Calculated properties

KAuS in I4/mmm
functional: r2SCAN+rVV10
formation energy: -0.80 eV per atom

Dy$_{4}$MgAl$_{2}$ZrO$_{12}$ in P-1
functional: r2SCAN+rVV10
formation energy: -3.70 eV per atom

Ag$_{3}$Sn$_{5}$P$_{6}$ in I-43m
functional: r²SCAN
formation energy: -0.04 eV per atom

SrFe$_{2}$O$_{4}$ in Pca2$_{1}$
functional: r²SCAN
formation energy: -2.15 eV per atom

HfZr$_{3}$Mn$_{4}$Fe$_{16}$ in P-43m
functional: r²SCAN
formation energy: -0.12 eV per atom

ThTiO$_{4}$ in I4$_{1}$/a
functional: r²SCAN
formation energy: -3.74 eV per atom

Y$_{5}$Ru$_{2}$Bi in I4/mcm
functional: r²SCAN
formation energy: -0.51 eV per atom

Rb$_{4}$KTlCd$_{2}$Ga$_{2}$Se$_{8}$ in P2$_{1}$
functional: HSE06
formation energy: -1.02 eV per atom

CaPt$_{3}$O$_{6}$ in C2/m
functional: r²SCAN
formation energy: -1.02 eV per atom

Y$_{3}$Zr$_{2}$In$_{3}$ in P6$_{3}$/mcm
functional: r²SCAN
formation energy: -0.46 eV per atom

LaTa$_{3}$O$_{6}$ in P6$_{3}$22
functional: r²SCAN
formation energy: -2.96 eV per atom

HgCd3Se4 in P-4m2
functional: r2SCAN+rVV10
formation energy: -0.60 eV per atom

magnesium thioaluminate (MgAl$_{2}$S$_{4}$) in R-3m
functional: r2SCAN+rVV10
formation energy: -1.38 eV per atom

Zn$_{10}$Si$_{9}$P$_{16}$Te$_{4}$ in I-4
functional: r2SCANh
formation energy: -0.38 eV per atom

Mg$_{2}$ZnF$_{6}$ in Pnnm
functional: r²SCAN
formation energy: -3.42 eV per atom

Cu$_{4}$Ga$_{4}$Si$_{7}$P$_{12}$Se$_{4}$ in P1
functional: HSE06
formation energy: -0.39 eV per atom

silicon sesquitelluride (Si$_{2}$Te$_{3}$) in P-3
functional: HSE06
formation energy: -0.15 eV per atom
experimental value: Si2Te3 (P-31c): formation enthalpy -18.6 kcal/mol (298 K)

ScCoB$_{4}$ in Cmmm
functional: r²SCAN
formation energy: -0.65 eV per atom

Be$_{4}$SeO$_{7}$ in P6$_{3}$mc
functional: r²SCAN
formation energy: -2.11 eV per atom

CaNiF$_{5}$ in C2/c
functional: r2SCAN+U
formation energy: -2.89 eV per atom

Tl$_{2}$CuZnScSe$_{4}$ in R3m
functional: r²SCAN
formation energy: -0.91 eV per atom

Dy$_{2}$Pt$_{2}$Pb in P4/mbm
functional: r²SCAN
formation energy: -1.18 eV per atom

BiCuSe$_{2}$ in Pnma
functional: r²SCAN
formation energy: -0.31 eV per atom
experimental value: BiCuSe2 (phase not stated): formation enthalpy -105.9 kJ/mol (298 K, EMF)

OsPtBeSi in P2$_{1}$
functional: r²SCAN
formation energy: -0.42 eV per atom